DFT results

wz-Al0.75Sc0.25N:Ca,Si with 4.17% Ca and 4.17% Si as percentages of all cation sites, stress-free, Al32Sc12Si2Ca2N48 SQS supercell, one configuration, monodomain / r2SCAN+rVV10 / clamped-ion piezoelectric constant e33: -0.50 C/m² / internal-strain part of the piezoelectric constant e33: 2.67 C/m² / clamped-ion elastic constant C33: 385 GPa
cyclo[C(C(C)(CH3))CHCHC(C)CHCH] adsorbed on Ru(10-11) / rev-vdW-DF2 / shortest bond from adsorbate C to surface Ru: 2.12 Å / longest C-C bond length within the adsorbate: 1.51 Å
cyclo[C(CHC)CHCHCHCH]* → cyclo[C(CC)CHCHCHCH]* + H* on Mo(110) / optB88-vdW//rev-vdW-DF2 (remark: not checked against measurements) / reaction energy (each species adsorbed separately): -0.15 eV
freestanding 1T-HfSe2 monolayer with one Hf vacancy / r2SCAN+rVV10 / most stable charge with Fermi level in mid gap: 0.00 e
gas-phase reaction GeMe3(SH) → GeMe3 + SH / a collision-limit estimate on ωB97M-V//PBE0-D3(BJ) (remark: not checked against measurements) / log10 of an upper bound on the high-pressure rate constant in s⁻¹ (200 °C): -21.0 / log10 of an upper bound on the high-pressure rate constant in s⁻¹ (300 °C): -14.3 / log10 of an upper bound on the high-pressure rate constant in s⁻¹ (400 °C): -9.6
Li3Ga2 (R-3m), geometry optimized at the r²SCAN level / r2SCAN with spin–orbit coupling / product ρλ of resistivity and mean free path (constant mean free path, along a): 14.6 ×10⁻¹⁶ Ω m² / product ρλ of resistivity and mean free path (constant mean free path, along c): 18.1 ×10⁻¹⁶ Ω m² / product ρλ of resistivity and mean free path (constant mean free path, from the conductivity's mean over directions): 15.6 ×10⁻¹⁶ Ω m²
NiCl2(10-14) surface, reaction Ni(NH3)* + NH3(g) → Ni(NH3)2* at a top Ni atom (originally bonded to 5 Cl), A = 1.44 nm² per surface cell / HSE06-D3(BJ)//r2SCAN+rVV10 (remark: not checked against measurements) / reaction energy of the ligand's uptake: -0.72 eV
CuAl2 (I4/mcm), point defect Co_Al / DFT (r2SCAN) (remark: not checked against measurements) / solution energy (against bulk Co and bulk Al): 0.76 eV
the Σ31 (7-32)[11-2] symmetric tilt grain boundary in CsCl-type RhAl / RPBE (remark: not checked against measurements) / work of separation: 2.59 J/m²
the gas-phase protolysis Ni(CH2CHCH2)Cp + HCl → Ni(CH2CHCH2)Cl + CpH / PBE0-D3(BJ)//ωB97X-D3(BJ) (remark: the same calculation in ωB97M-V missed its lab check on transition metals' reaction enthalpies) / reaction enthalpy at 298 K: 44.2 kJ/mol
amorphous InGaZnO4, O atom (bonded to 1 In, 1 Ga and 1 Zn; 3.65 Å from the defect) at an O vacancy holding one H (charge +1; as H on metal; the missing O was bonded to 2 Ga and 2 Zn; nearest metals Zn at 1.7 Å, Ga at 1.7 Å, Ga at 2.3 Å, Zn at 2.6 Å and Zn at 3.6 Å) / LAK on r2SCAN geometries (remark: such values missed their lab check; a learned potential made the glass) / quadrupole coupling C_Q of ¹⁷O: 4.50 MHz
interstitial F in amorphous In-Ga-Zn oxide (In:Ga:Zn = 1:3:6), at a site where it rests at charge -1 as a fluoride ion, with F bonded to Ga at 1.99 Å, Zn at 2.18 Å, Fermi level at the conduction band minimum, against ½F2 / HISS (remark: a learned potential made the glass; not checked against measurements; one site in one model) / formation energy (charge -1): -4.12 eV
hydrogen interstitial (H_i) in amorphous Ga-Zn oxide with Ga:Zn = 5:1, q = +1, O–H group with O–Ga = 1.89, 1.89 Å and H···O = 2.28 Å to the next O / DFT (r2SCAN) (remark: a learned potential made the glass; this method's wavenumbers just missed their lab check) / harmonic O-H stretch wavenumber: 3629 cm-1 / O-H bond length: 0.973 Å / Bader charge of H: 0.63 e
fragmentation of a free SrBr molecule into atomic strontium and the Br⁻ anion upon electron capture / CCSD(T)//ωB97X-D3(BJ) (remark: not checked against measurements) / thermochemical threshold energy at 0 K: 0.29 eV
bare rutile SnO2(110), ligand transfer O* + Hhfac → O-H* + hfac*, which hands hfac to a top Sn atom (originally bonded to 5 O), 1.29 nm² cell / r2SCAN+rVV10 (remark: sensitive to the slab's thickness) / length of the new O-Sn bond in the product: 2.11 Å / length of the new H-O bond in the product: 0.97 Å
gas-phase reaction Se(NEt2)2 + NH3 → Se(NH2)(NEt2) + HNEt2 / ωB97M(2)//PBE0-D3(BJ) (remark: not checked against measurements) / reaction enthalpy at 298 K: 13.8 kJ/mol
the aqueous cleavage of the Sn-O bond of Sn(OH)3-OGa(OH)2(H2O) (a cluster model of an oxide of In, Ga, Zn or Sn, such as IGZO or ITO) by H2O2 (keeping its O-O bond), 3 further explicit waters, etchant at 1 mol/L, an alternative to the lowest path found, a path on which the metal first binds the new group / r2SCAN-D4/SMD//B3LYP-D4 (remark: this method missed its lab check; the metal has fewer neighbors than in many solids, so may react far more easily than its film; the metal may hold too few waters; ωB97M-V's barriers on metals are below measured ones; forms with a further bridge, which can be much lower, were left out) / Gibbs energy barrier at 25 °C (largest rise from the reactants or any minimum reached first): 45.2 kJ/mol
the gas-phase dissociative ionization e⁻ + ZrCl(OMe) → Zr(OMe) + Cl⁺ + 2 e⁻ / r2SCAN-D4//ωB97X-D3(BJ) (remark: not checked against measurements; a ground state's spin is unsure) / thermochemical threshold energy at 0 K: 18.41 eV
gas-phase dissociation SnMe(NMe2)2⁻ → SnMe(NMe2)⁻ + NMe2 / ωB97M-V//ωB97X-D3(BJ) (remark: not checked against measurements) / dissociation energy at 0 K: 2.57 eV
HfCl4 + Si2H6 → HfHCl3 + SiH3SiH2Cl (gas-phase ligand exchange) / ωB97M-V//ωB97X-D3(BJ) (remark: not checked against measurements) / activation enthalpy at 298 K (from separated reactants, singlet path): 109.6 kJ/mol
isolated system of one neutral selenium atom and one neutral indium atom, lowest-lying state found, central collision (b = 0), energy in the centre-of-mass frame / scalar-relativistic Hartree-Fock (remark: not checked against measurements) / distance of closest approach (at 1000 eV): 0.660 Å / distance of closest approach (at 3000 eV): 0.4682 Å
gas-phase dissociative electron attachment e⁻ + GeH3(NMe2) → GeH2(NMe2) + H⁻ / ωB97M-V//ωB97X-D3(BJ) (remark: not checked against measurements) / thermochemical threshold energy at 0 K: 2.57 eV
cleavage of the Si–Ge bond by aqueous HF2⁻ in the SiH(SiH3)2-GeH3 cluster model of SiGe, 3 extra explicit H2O, [etchant] = 1 M, associative pathway / ωB97M-V/C-PCM//B3LYP-D4 (remark: this method missed its lab check; the change with temperature is unreliable; a lower path may exist; ωB97M-V's barriers for Ge and SiGe are far above those from measured etch rates) / log10 of the Eyring rate per bond in s⁻¹ (80 °C, 1 mol/L of etchant): -4.7
adsorbed Cu cluster of size n = 6 on Ta(110), most favorable lying-down configuration / r2SCAN+rVV10 / shortest Cu-Cu distance within the cluster: 2.56 Å / shortest distance to a surface Ta atom: 2.50 Å / net Bader charge on the cluster: -2.34 e / net Hirshfeld spin moment on the cluster: 0.0 μB / adhesion energy against the free cluster frozen in this shape (positive if bound): 15.69 eV